4H-SiC [P63mc], Sn substituting for C (Sn(C)), lattice site of multiplicity 2 and Wyckoff letter b, bonded to 4 Si, bond lengths averaging 1.88 Å by r2SCAN meta-GGA (remark: this charge state isn't settled) -> nearest-neighbor Sn-Si distance (charge state +3) 2.32 Å, Sn off-site displacement, q = +3 0.06 Å, nearest-neighbor Sn-Si distance (charge state +2) 2.30 Å, Sn off-site displacement, q = +2 0.05 Å